{"compound": "scheelite-type lead molybdenum oxide", "method": "Meep, on r2SCAN+U with the gap of HSE06", "wire-grid extinction ratio at 248 nm [dB]": 17.0, "wire-grid transmittance at 248 nm [%]": 55}
{"compound": "La₅Si₃O₁₃", "space_group": "P6₃/m", "method": "Meep, on r2SCAN with the gap of HSE06", "wire-grid extinction ratio at 248 nm [dB]": 0.3, "wire-grid transmittance at 248 nm [%]": 99}
{"compound": "Au₃Si₄P₄H", "space_group": "Cmc2₁", "method": "Meep, on r2SCAN with the gap of HSE06", "wire-grid extinction ratio at 248 nm [dB]": 39.4, "wire-grid transmittance at 248 nm [%]": 42}
{"compound": "Al₃Te₅", "space_group": "Pnnm", "method": "Meep, on r2SCAN with the gap of HSE06", "wire-grid extinction ratio at 248 nm [dB]": 42.3, "wire-grid transmittance at 248 nm [%]": 39}
{"compound": "Al3B5", "space_group": "R-3m", "method": "Meep, on r2SCAN", "wire-grid extinction ratio at 248 nm [dB]": 28.0, "wire-grid transmittance at 248 nm [%]": 45}
{"compound": "NiPtO₃", "space_group": "R3̄", "method": "Meep, on r2SCAN+U with the gap of HSE06", "wire-grid extinction ratio at 248 nm [dB]": 35.0, "wire-grid transmittance at 248 nm [%]": 39}
{"compound": "CuCoO₂", "space_group": "P6₃/mmc", "method": "Meep, on r2SCAN+U with the gap of HSE06", "wire-grid extinction ratio at 248 nm [dB]": 48.4, "wire-grid transmittance at 248 nm [%]": 39}
{"compound": "Bi₆Ti₃O₁₄Te", "space_group": "Pnc2", "method": "Meep, on r2SCAN with the gap of HSE06", "wire-grid extinction ratio at 248 nm [dB]": 44.9, "wire-grid transmittance at 248 nm [%]": 36}